Calculated properties

An O atom (bonded to 2 Ga and 1 Zn; 2.47 Å from the defect) at interstitial H (charge -1; as a hydroxyl; nearest metals Ga at 2.5 Å, In at 2.7 Å, Ga at 2.9 Å, In at 2.9 Å and Ga at 3.1 Å) in amorphous indium gallium zinc oxide with an atomic ratio of In:Ga:Zn = 2:3:1 was studied in HSE06 on r2SCAN geometries (remark: such values missed their lab check; a learned potential made the glass; metals trap two of the electrons, and in HSE06 such forms are almost never as stable as charge +1), where its nuclear quadrupole coupling constant C_Q of ¹⁷O equals 5.00 MHz.

Within PBEsol, wurtzite AlN doped with 8.33% Y on the cation sites ((0001) film at 0% biaxial strain, one quasi-random Al44Y4N48 cell, uniform polarization reversal through the layered hexagonal structure) (remark: the same calculation in r2SCAN+rVV10 missed its lab check; real films switch at far lower fields) is found to have an ideal coercive field from the steepest point of the switching energy profile, forward of 31.8 MV/cm and an E_c,int from the path's maximum slope, backward direction of 31.9 MV/cm.

Within HSE06, C on the Zn site in ordered Mg0.125Zn0.875Se (space group F-43m) (an ordered alloy, on the 24g site with 4 Se neighbours at a mean 2.46 Å) (remark: the host's gap may be too narrow) is found to have a (2+/1+) double donor level above the valence band of 0.86 eV, a (2+/1+) double donor level below the conduction band of 1.64 eV, a (1+/0) donor level above the valence band of 1.56 eV, a (1+/0) donor level below the conduction band of 0.93 eV, a (0/1-) acceptor level above the valence band of 1.85 eV and a (0/1-) acceptor level below the conduction band of 0.64 eV.

Within r²SCAN, a Zn atom (neighbours O at 1.90, 1.92 and 1.95 Å; H at 1.74 Å; nearest metal In at 2.84 Å; 1.74 Å from the defect) at interstitial H (charge -1; as H on metal; nearest metals Zn at 1.7 Å, In at 2.2 Å, In at 2.4 Å, Zn at 3.1 Å and In at 3.1 Å) in amorphous In-Zn oxide (In:Zn = 5:1) (remark: not checked against measurements; a learned potential made the glass; usually not the lowest form at this charge; includes a lasting rearrangement of the glass; without the cell's charged background, about 0.2 eV higher per unit of positive charge; with the core hole its sign may differ) is found to have a Zn 1s binding energy shift in the initial-state approximation, relative to the Zn mean in the pristine film of 0.29 eV and a change in the atom's initial-state Zn 1s binding energy on introducing the defect of 0.40 eV.

Mg on Hf's site next to Ti on Hf's site in monoclinic HfO2 (space group P21/c) (net spin 0 μB at charge 0 and 1 μB at charge -1, in a metastable form at charge -1) was studied in DD-r2SCAN (remark: one charge is never the lowest (negative U); such values missed their lab check), where its PL band width W(0 K) for electron capture by the 0 state equals 0.62 eV.

Interstitial Si in MoP (space group P-6m2) was studied in r²SCAN (remark: not checked against measurements), where its heat of solution of Si from bulk silicon equals 4.69 eV.

An O atom (bonded to 2 In and 1 Ga; 3.61 Å from the defect) at interstitial H (charge -1; as H on metal; nearest metals In at 1.8 Å, Ga at 1.9 Å, Ga at 2.3 Å, In at 2.6 Å and Ga at 3.7 Å) in amorphous indium gallium zinc oxide with an atomic ratio of In:Ga:Zn = 3:2:1 was studied in r²SCAN (remark: not checked against measurements; a learned potential made the glass; usually not the lowest form at this charge; includes a lasting rearrangement of the glass; without the cell's charged background, about 0.2 eV higher per unit of positive charge; with the core hole its sign may differ), where its O 1s binding energy shift in the initial-state approximation, relative to the O mean in the pristine film equals -0.16 eV and its change in the atom's initial-state O 1s binding energy on introducing the defect equals 0.04 eV.

Within LAK on r2SCAN geometries, a Zn atom (bonded to 4 O at 1.88 to 2.06 Å) in amorphous In-Ga-Zn oxide (In:Ga:Zn = 1:3:6) (defect-free, quenched sample 8) (remark: such values missed their lab check; a learned potential made the glass; the sign means little, as η is near 1) is found to have a ⁶⁷Zn C_Q of 24.5 MHz.

Within HSE06 on r2SCAN geometries, a Ga atom (bonded to 4 O; 3.42 Å from the defect) at interstitial H (charge +1; as a hydroxyl; nearest metals Ga at 2.5 Å, Ga at 2.5 Å, Ga at 2.6 Å, Ga at 2.8 Å and Ga at 2.8 Å) in Ga2O3 in the amorphous phase (remark: such values missed their lab check; a learned potential made the glass) is found to have a C_Q (e²qQ/h) of ⁷¹Ga of -13.2 MHz.

Within CCSD(T)//ωB97X-D3(BJ), the gas-phase dissociative ionization e⁻ + BCl(NMe2)2 → BCl(NMe2)⁺ + NMe2 + 2 e⁻ (remark: not checked against measurements) is found to have a thermodynamic energy threshold E_thr at 0 K of 11.22 eV.

P migration along the Σ9 (221)[1-10] symmetrical tilt grain boundary in fcc Rh was studied in PBEsol (remark: the same calculation in r2SCAN missed its lab check; may depend on the cell's width), where its activation energy in the easiest direction minus the bulk value equals -1.71 eV and its ΔQ + E_seg for the direction of lowest activation energy, with ΔQ = Q_gb − Q_bulk equals -3.35 eV.

the reaction Ti(cyclo[CCHCHCHCH])(CH3)2(Cp)* → Ti(CH3)2(Cp)* + cyclo[CCHCHCHCH]* on Si-terminated C49-TiSi2(021) (axes a < c < b) was studied in optB88-vdW//rev-vdW-DF2 (remark: the same calculation in rev-vdW-DF2 missed its lab check; DFT didn't follow the whole path), where its activation barrier relative to the adsorbed reactant equals 1.12 eV.

Within HSE06 on r2SCAN geometries, the P63mc phase of ZnO incorporating 1.2×10²¹ Ce atoms per cm³ in place of 2.78% of its Zn atoms (periodic array of neutral dopants, at the undoped r2SCAN lattice, site symmetry m, no spin-orbit coupling) (remark: not checked against measurements; another form is close in energy, and other methods may prefer it) is found to have a rigid-band E_F − E_CBM of the pure host at equal electron concentration of 1.175 eV and a rigid-band density of states at the Fermi level of the undoped host at the same electron concentration of 1.9e+21 per eV per cm³.

Within r²SCAN, a pair made of a C interstitial and a substitutional As atom in C (space group Fd-3m) (charge +2, C1 but nearly Cs symmetry) is found to have a carbon–carbon bond distance (shortest in the defect centre) of 1.299 Å and a total spin moment m_spin of 1 Bohr magnetons.

An O atom (bonded to 2 In and 1 Ga; to 2 In and 2 Ga without the defect; 2.74 Å from the defect) at an O vacancy (charge +2; the missing O was bonded to 3 In and 1 Ga; nearest metals In at 2.3 Å, Ga at 2.4 Å, In at 2.6 Å, In at 2.8 Å and In at 3.8 Å) in amorphous indium-gallium oxide (1:1 In:Ga) was studied in HSE06 on r2SCAN geometries (remark: such values missed their lab check; a learned potential made the glass), where its nuclear quadrupole coupling constant C_Q of ¹⁷O equals 5.87 MHz.

gaseous InCl3(NHMe2) (name: trichloro(dimethylamine)indium) was studied in G0W0@ωB97X-D3(BJ)//ωB97X-D3(BJ) (remark: not checked against measurements), where its ionisation energy of occupied level 14, counted from the highest, degenerate levels grouped equals 24.2 eV, its ionisation energy of occupied level 15, counted from the highest, degenerate levels grouped equals 24.4 eV, its ionisation energy of occupied level 16, counted from the highest, degenerate levels grouped equals 25.3 eV, its ionisation energy of occupied level 17, counted from the highest, degenerate levels grouped equals 25.5 eV, its ionisation energy of occupied level 18, counted from the highest, degenerate levels grouped equals 25.7 eV and its ionisation energy of occupied level 19, counted from the highest, degenerate levels grouped equals 30.3 eV.